TiVP in Pnma, (001) slab by r2SCAN -> work function 4.12 eV
NaAu4Ga2 in P21/c, (10-1) slab by r2SCAN -> work function 3.60 eV
Th4SiBi3 in P2/c, (111) surface by r2SCAN+rVV10 -> work function 3.48 eV
V6AlGe in Pm-3, (211) slab by r2SCAN -> work function 4.04 eV
SrPdPtAs2 in P21/c, (10-2) slab by r2SCAN+rVV10 -> work function 4.50 eV
Cu2HfGa in P63/mmc, (10-16) slab by PBEsol -> work function 4.10 eV
BaZn2Sb2 in Pnma, (102) slab by PBEsol -> work function 2.93 eV
Mn2Fe5Al in I4/mmm, (100) surface by r2SCAN -> work function 4.10 eV
TiV3 in P4/nmm, (001) surface by r2SCAN -> work function 3.35 eV
arsenopyrite-type RuSbTe in P21/c, (001) surface by r2SCAN+rVV10 -> work function 4.94 eV
TaGa2 in I41/amd, (118) slab by r2SCAN -> work function 4.44 eV
Sc5Te4 in I4/m, (110) slab by r2SCAN+rVV10 -> work function 3.33 eV
Ti3Ta2C4 in C2/m, (001) slab by r2SCAN -> work function 3.76 eV
Mg3ZnGa3 in C2/m, (001) slab by r2SCAN -> work function 4.02 eV
TiW2 in Fmmm, (111) slab by r2SCAN -> work function 4.28 eV
BaPtZn2 in Cmcm, (041) slab by r2SCAN -> work function 2.99 eV
V8Ni in I4/mmm, (411) slab, no spin by r2SCAN -> work function 4.30 eV
EuIr2Si2 in I4/mmm, (105) slab by r2SCAN -> work function 3.32 eV
Hf6CN2 in P-31m, (2-1-11) slab by r2SCAN -> work function 3.87 eV
CaMg3Zn in P21/m, (10-1) slab by r2SCAN -> work function 2.68 eV
Ta3Pd2 in R-3m, (01-15) slab by r2SCAN+rVV10 -> work function 4.60 eV
Sc3N2S in P-3m1, (10-13) slab by r2SCAN+rVV10 -> work function 3.00 eV
TbCu2In in Fm-3m, (110) slab by PBEsol -> work function 3.58 eV
Ho2Ni5B4 in C2/m, (110) surface, no spin by r2SCAN -> work function 4.01 eV
TaMn in Pm-3m, (110) surface, no spin by r2SCAN -> work function 4.73 eV
Sc3Cu4Si4 in Immm, (011) slab by PBEsol -> work function 4.09 eV
W3B2 in Cmmm, (101) surface by r2SCAN -> work function 4.95 eV
Mn2ScO6 in P-31m, (10-11) slab by r2SCAN -> work function 6.68 eV
Ca4RhIn in P-1, (100) slab by r2SCAN -> work function 3.05 eV
In in Fm-3m, (110) surface by r2SCAN+rVV10 -> work function 4.00 eV; vs measured: In (tetragonal, I4/mmm): work function 4.12 eV
ZrPtGe in Pnma, (112) slab by r2SCAN -> work function 4.41 eV
MnPtAl in P63/mmc, (10-12) slab by r2SCAN -> work function 4.50 eV